| Crystal | Symmetry | Case | Functional | Remark | Theoretical smallest direct gap [eV] | expt. |
|---|---|---|---|---|---|---|
| ScAlO<sub>3</sub> | Cm | - | GGA-PBEsol | - | 4.051 | - |
| SnO<sub>2</sub> | P3<sub>2</sub>21 | - | MS2 | - | 2.177 | SnO2 (rutile, P42/mnm): band gap 3.7 eV |
| 14H-SiC | - | (0001) plane strained biaxially by -1.6% | GGA-PBEsol | - | 2.772 | unstrained SiC (3C, F-43m): smallest direct gap 5.8 eV (X5v-X1c critical point transition, assigned with band calculation, reflectivity) |
| In<sub>9</sub>Al<sub>2</sub>GaTe<sub>3</sub>Se<sub>9</sub> | P31m | (0001) plane strained biaxially by +1% | PBE+D3(BJ) | - | 0.354 | - |
| HfSnO<sub>4</sub> | P-4m2 | - | GW (G0W0 from PBE) | - | 3.320 | - |
| Sr<sub>2</sub>ZrTiO<sub>6</sub> | Fm-3m | same cell size and shape as Ba<sub>2</sub>ZrTiO<sub>6</sub> | AM05 | - | 2.343 | - |
| β-CuCl | - | uniaxial strain ∥ [1-100]: -1% | HSE | - | 2.372 | unstrained CuCl (F-43m): band gap 3.4 eV (direct) |
| GaTaAs<sub>2</sub>Cl<sub>2</sub> | Pm | under 1 GPa | HSE06@PBE | - | 0.991 | - |
| ScBiAl<sub>2</sub>O<sub>6</sub> | R3 | same cell size and shape as ScBiFe<sub>2</sub>O<sub>6</sub> | GGA-PBE | - | 3.459 | - |
| HfSnGe<sub>2</sub>O<sub>8</sub> | I-4 | uniaxial strain ∥ [001]: -1.6% | GGA-PBEsol | - | 2.501 | - |
| Sc<sub>5</sub>AlN<sub>6</sub> | P31m | - | LDA | - | 0.659 | - |
| HfTi<sub>3</sub>O<sub>8</sub> | Pm | (001) plane strained biaxially by -2% | GFN1-xTB (tight binding) | doubtful: it relaxed to a cell whose proportions differ from the given one's by over 8% | 2.179 | - |